Calculated properties

* Fe₈Ba₆S₁₅ (I4/m): DFT (r2SCAN) mean spins with what they induce (Fe) 4.02 μB
* PtRhRuNi (I4̄m2): DFT (r2SCAN) (remark: The state that began with all its spins parallel has lost its moments, and lies 4.9 meV per spin above this order in r2SCAN, which is far less than parallel spins do in the model. So its spins don't follow the model, and none of these values can be relied on) mean spins with what they induce (Ni) 0.68 μB
* Zr2MnFe (Fm-3m): DFT (r2SCAN) mean spins with what they induce (Mn) 2.76 μB, mean spins with what they induce (Fe) 2.15 μB
* CeCo4B4 (P42/nmc): DFT (r2SCAN) mean spins with what they induce (Co) 0.74 μB
* FeVTi₄ (C2/m): DFT (r2SCAN) mean spins with what they induce (V) 1.58 μB, mean spins with what they induce (Fe) 1.38 μB
* Rh₇Ni₂Sr₃ (R3̄m): DFT (r2SCAN) mean spins with what they induce (Ni) 1.23 μB
* Zr3Co2CuAl3 (P-62m): DFT (r2SCAN) mean spins with what they induce (Co) 0.66 μB